Crystal  System  Functional  Remark  Log10 of the net rate per site in s⁻¹, ignoring competing reactions (150 °C)  Log10 of the net rate per site in s⁻¹, ignoring competing reactions (250 °C)  Log10 of the net rate per site in s⁻¹, ignoring competing reactions (350 °C)
a-SiO2 with an OH site density of 4.1 sites/nm²  reaction O-H* + Ru(acac)3 → O-Ru(acac)2* + Hacac (Ru(acac)3 = tris(acetylacetonato)ruthenium) at a full inhibitor layer of bis(dimethylamino)dimethylsilane (bound by SiMe2(NMe2)2 + H* → SiC4H12N* + C2H7N; 2.1 per nm²), 10 Pa gas pressure, 1.45 nm² cell  transition-state theory on optB88-vdW//r2SCAN+rVV10  not checked against measurements; crowded by its periodic images; one patch of a glass that a learned potential made; the slab has a lower form; with estimated vibrations  -28.3  -23.8  -20.8
amorphous Si3N4 surface with 4.3 NH2 nm⁻² and 4.3 NH nm⁻²  reaction N-H* + Hf(MeCp)2Me(OMe) → N-Hf(MeCp)2(OMe)* + CH4 (Hf(MeCp)2Me(OMe) = methoxo(methyl)bis(methylcyclopentadienyl)hafnium) at a full inhibitor layer of butanal (bound by butanal → C4H8O*; 0.9 per nm²), 10 Pa gas pressure, 1.16 nm² cell  transition-state theory on HSE06-D3(BJ)//r2SCAN+rVV10  not checked against measurements; its edge-sharing tetrahedra may be unusually reactive; one patch of a glass that a learned potential made; the slab has a lower form; with estimated vibrations  -2.5  -2.8  -3.0
W (110), bare  reaction HfCp(NMe2)3 → C11H22HfN3* + H* (by C-H scission; HfCp(NMe2)3 = (cyclopentadienyl)tris(dimethylamido)hafnium) at a full inhibitor layer of acetylacetone (enol) (bound by Hacac → C5H7O2* + ½ H2; 2.7 per nm²), less one molecule per cell,, 10 Pa gas pressure, 1.48 nm² cell  transition-state theory on r2SCAN+rVV10  not checked against measurements; assumes that the H is carried off; with estimated vibrations  -1.0  1.7  2.1